First-principles data

Q: What does HSE06 give for Ga₂AlB₂As₅ (Cm, #8) (remark: doubtful: it includes the strain energy of another functional's geometry)?
A: The ΔE relative to the Cm ordered structure (42% unlike pairs) is -4.918 meV/atom.

Q: What does PBEsol give for PtPdSn4 (P4/mmm)?
A: The enthalpy of formation is -0.45 eV per atom.

Q: What does PBEsol give for PaRu2In (Fm-3m) (remark: doubtful: the average over energy may be far from the value at the Fermi level itself, and can even change the other way)?
A: The DOS within ~0.2 eV of EF is 1.154 states/eV per atom and the ⟨vF⟩ is 1.250 10⁵ m/s.

Q: What does r²SCAN give for Ti3NbB4 (R-3m)?
A: The computed VBM–CBM gap is 0.00 eV.

Q: What does PBEsol give for Cu₂ZnSnS₄ (C2, #5) (remark: doubtful: the gap is so narrow that the bands may be crossed or inverted)?
A: The computed VBM–CBM gap is 0.14 eV.

Q: What does PBEsol give for BaVSbO₆ (P312, #149)?
A: The enthalpy of formation is -2.21 eV per atom.

Q: What does PBEsol give for Ga3N2Sb (R3)?
A: The DOS within ~0.4 eV of EF is 0.091 states/eV per atom.

Task: estimate the HSE06+D3 result for C6Br4O6Ru2 (C2/m).
Answer: cell volume per atom 20.3 Å3/atom

Q: What does HSE06 give for MgBe₂Zn₂S₅ (R3m, #160) (biaxially strained by -3% in the (101̄0) plane)?
A: The computed direct gap Eg,dir is 4.090 eV, the E(ε) − E(0) is 17.09 meV/atom and the average in-plane stress (σxx + σyy)/2 (tensile > 0) is -4.934 GPa.

Q: What does r²SCAN give for Co₆Fe₃Al₂In (Immm, #71)?
A: The total magnetic moment per atom is 1.29 μ_B/atom.

Task: estimate the r²SCAN result for W₂Ir₃Ni₃ (P6̄m2, #187).
Answer: DOS within ~0.2 eV of EF 0.737 states/eV per atom

Task: estimate the PBEsol result for spinel Ni₂GeO₄ (pressure: 5 GPa).
Answer: largest single-site spin moment (m_max) 1.535 μB and median optical excitation energy 4.439 eV
Measurements on Ni2GeO4 (cubic, Fd-3m) at ambient pressure find an ordered moment of 2.2 μB (for Ni, 4.2 K).